* tetragonal B4NPAs2 (P-4m2): SCAN V/N 11 Å3/atom